Computed values

Crystal  Symmetry  Case  Method  Calculated band gap [eV]
Pb₂SbBr  P3m1, no. 156  -  PBEsol  0.29
Al₂AsSb  P3m1, no. 156  -3% biaxial strain parallel to (0001)  WC  0.39
MgZnHfSnO₆  R3, no. 146  under uniaxial strain of +1.2% in the [0001] direction  HSE06@PBE  4.96
LaBiAl2O6  R32  -  HSE06  3.88